At the PBEsol level, vanadium on the Si site in wurtzite-derived zinc silicon nitride (1 of 8 replaced) shows a total magnetic moment per cell of 1 μ_B and a largest local spin magnetic moment μ_spin of 0.764 μ_B. At the PBEsol level, the (112̄0) surface plane of Ba-Sr-Mg-In compound BaSr₂Mg₂In₂ (space group #166) (10.4 Å thick film) shows a vacuum work function of 3.11 eV. At the PET-OMAD-S (machine-learned potential) level, the Vac_Rh× defect in rhodium indium phosphide (Rh₂InP) (space group #59) (32-atom supercell, referenced to the pure elements) shows a formation energy E_f of 1.70 eV. According to HISS, the Vac_S× defect (site 3 of 4) in tantalum titanium tin sulfide (TaTi₂SnS₈) (space group #12) (24-atom simulation cell) has a density of electronic states g(E) within roughly 0.4 eV on either side of the Fermi level of 0.157 states/eV per atom. According to LDA, Cu₂AlBS₄ (space group #82) (remark: doubtful: it includes the strain energy of another functional's geometry) has a formation energy from the elements of -0.69 eV atom⁻¹. According to PBEsol, the Ir-Co-Au compound Ir₁₀CoAu (space group #12) (remark: doubtful: two programs disagree under PBEsol) has an extinction coefficient k at 589 nm of 5.715 and an extinction coefficient k at 193 nm of 1.878. At the PBEsol level, the (100) surface plane of strontium manganese nickel arsenide (SrMnNiAs₂) (space group #119) (8.0 Å thick film) shows a specific surface energy of 1.03 J/m2. According to PBEsol, IrCoGe₂Si₂ (space group #12) has a unit-cell edge length a of 6.771 Å, a lattice parameter b of 3.931 Å, a lattice parameter c of 7.064 Å, a calculated density of 8.431 g cm⁻³, a mean NN distance of 2.361 Å and an average bond length from Co to its 8 closest atoms of 2.361 Å. According to LDA, Ti₃HfCN₃ (space group #38) has a density of electronic states g(E) within roughly 0.4 eV on either side of the Fermi level of 0.372 states/eV per atom. At the OFR2 level, Bi substituting for Ta (next to 4 S and 2 Se) in Ta3MoS6Se2 (space group Imm2) (1 in 6) (remark: doubtful: the cells may differ in a second way, such as a distortion that only some of them made, so their differences needn't come from the stated change) shows a density of electronic states g(E) within roughly 0.4 eV on either side of the Fermi level of 0.488 states/eV per atom. At the PBEsol level, Pd8Cu3 (space group C2/m) shows an atomic volume of 13.8 A^3/atom. At the PET-OMat-S (machine-learned potential) level, ordered Cd₀.₅Hg₀.₅S₀.₅Se₀.₅ (space group #156) shows a lowest zone-center optical phonon frequency (negative if imaginary) of 31.68 cm^-1. At the r2SCAN+SOC level, the Nᵢ× defect in barium lanthanum antimonide (BaLaSb) (space group #139) (30-atom simulation cell) shows a density of electronic states g(E) within roughly 0.4 eV on either side of the Fermi level of 0.991 states/eV per atom. According to r2SCAN, the (001) surface plane of Zr-Ta-Ru compound ZrTa₅Ru₆ (space group #10) (20.4 Å thick film) has a mean NN distance of 2.678 Å, a slab thickness between the outermost nuclei of 18.31 Å and a smallest interatomic separation of 2.568 Å. At the HSE12s level, tantalum nickel telluride (TaNi₂Te₂) (space group #62) shows a calculated band gap of 0.00 eV. At the HSE06 level, the Vac_N× defect (next to 3 Mg, 2 Nb and 1 Zr) in magnesium zirconium niobium nitride (Mg₄ZrNb₃N₈) (space group #166) (32-atom simulation cell) shows a density of electronic states g(E) within roughly 0.4 eV on either side of the Fermi level of 0.216 states/eV per atom. At the HSE06 level, the (100) surface plane of barium strontium zinc phosphide (BaSrZnP₂) (space group #36) (8.5 Å thick film) shows a calculated band gap of 1.27 eV. According to r2SCAN+rVV10, the Ta-Ni-Zn compound TaNi₆Zn (space group #123) has a density of electronic states g(E) within roughly 0.4 eV on either side of the Fermi level of 0.747 states/eV per atom. At the optB88-vdW level, a neutral S vacancy (site 3 of 4) in TaNb2WS8 (space group P-6m2) (48-atom cell) shows a density of electronic states g(E) within roughly 0.4 eV on either side of the Fermi level of 0.454 states/eV per atom. At the r2SCAN level, the Vac_Ga× defect in Y-Pt-Ga-Al compound YPt₄GaAl₂ (space group #166) (32-atom supercell, referenced to the pure elements) shows a formation energy E_f of 1.17 eV. According to HSE12, the (110) surface plane of magnesium gallium nitride (Mg₄Ga₂N) (space group #141) (7.5 Å thick film) (remark: doubtful: it includes the strain energy of another functional's geometry) has a specific surface energy of 1.29 J/m2. According to r2SCAN+D3(BJ), the Hᵢ× defect in lanthanum zinc silicide (LaZnSi) (space group #109) (30-atom simulation cell) has a density of electronic states g(E) within roughly 0.4 eV on either side of the Fermi level of 0.513 states/eV per atom. At the PBEsol level, ordered In₀.₅Ga₀.₅P₀.₂₅Sb₀.₇₅ (space group #38) shows an atomic volume of 29.2 A^3/atom. According to SevenNet-0 (machine-learned potential), the (101) surface of Hf2Ge (space group I4/mcm) (10.2 Å film) has a specific surface energy of 1.83 J/m2.